compound & space group & system & method & remark & bulk elastic modulus [GPa] \\
\hline
Ga4PAsSb2 & Cm & - & PET-OMat-S (machine-learned potential) & - & 53 \\
La$_{2}$Br$_{3}$Cl$_{3}$ & P$\bar{6}$, hexagonal & 1 + 1 superlattice & MACE-MPA-0 (machine-learned potential) & - & 28 \\
lithium bismuthate & R$\bar{3}$c, rhombohedral & - & SevenNet-0 (machine-learned potential) & - & 98 \\
AlInGaP$_{3}$ (aluminum indium gallium phosphide) & Pc, monoclinic & 2 + 2 superlattice & MACE-MPA-0 (machine-learned potential) & - & 81 \\
HfTiV$_{2}$C$_{2}$N$_{2}$ & P4/mmm, tetragonal & 1 + 1 superlattice & GFN1-xTB (tight binding) & - & 230 \\
Al$_{2}$AsP & R3m, rhombohedral & 1 + 1 superlattice & r2SCAN & - & 83 \\
Mn$_{2}$AsP & P2$_{1}$/c, monoclinic & 2 + 2 superlattice & PET-OMat-S (machine-learned potential) & - & 156 \\
NbSiCSn & Pmn2$_{1}$, orthorhombic & - & MACE-MPA-0 (machine-learned potential) & doubtful: it relaxed to a cell whose proportions differ from the given one's by over 8% & 137 \\